| Formula | Symmetry | Functional | Calculated lowest direct bandgap [eV] |
|---|---|---|---|
| Cu2ZnSnS4 | I-4 | HSE06 | 1.307 |
| Mg2TaN3 | C2/m, monoclinic | PBEsol | 1.474 |